First-principles data

| Crystal | Symmetry | Theory | Result |
|---|---|---|---|
| NiPt9In2 | P4/mmm | DFT-r2SCAN | absolute value of the nuclear quadrupole coupling constant of indium 14.9 MHz; position of the highest-frequency peak in the indium NQR spectrum 2.44 MHz |
| orthorhombic AgCl$_5$Cs$_2$Mn | Cmc2$_1$, orthorhombic | r2SCAN+U+rVV10 | Cs 5p orbital occupancy per atom 6.0; mean energy of the filled cesium 5p states measured from the valence band edge -6.53 eV; Ag 4d orbital occupancy per atom 9.9; mean energy of the filled silver 4d states measured from the valence band edge -1.57 eV; Mn 3d orbital occupancy per atom 5.2; mean energy of the filled manganese 3d states measured from the valence band edge -2.93 eV |
| cubic AlFe$_2$Si | Fm$\bar{3}$m, cubic | DFT-r2SCAN | net magnetization 0.09 μB per atom |
| orthorhombic Ag$_2$La$_2$Sn$_3$ | Cmcm, orthorhombic | DFT-r2SCAN | R at λ = 450 nm 52 %; R at λ = 550 nm 50 %; R at λ = 633 nm 53 %; R at λ = 650 nm 52 % |
| monoclinic CrGeS$_3$Tl | P2$_1$/m, monoclinic | DFT-r2SCAN | net magnetization 0.50 μB per atom |
| tetragonal AgAu$_2$O$_4$ | I4$_1$/a, tetragonal | r2SCAN shifted to the HSE06 gap | n$_∞$ 3.07; optical dielectric constant 9.42; optical constant n at 589 nm 4.75; birefringence in the long-wavelength limit 0.151; refractive-index anisotropy at 589 nm 1.237; direct-transition absorption onset at α = 1 × 10⁴ cm⁻¹ 1.69 eV |
| triclinic Cl$_8$O$_3$P$_2$Sn | P$\bar{1}$, triclinic | DFT-HSE06 | computed energy band gap 4.75 eV |
| orthorhombic YZn$_4$Zr | Pmmm, orthorhombic | DFT-r2SCAN | R at λ = 450 nm 38 %; R at λ = 550 nm 45 %; R at λ = 633 nm 55 %; R at λ = 650 nm 56 % |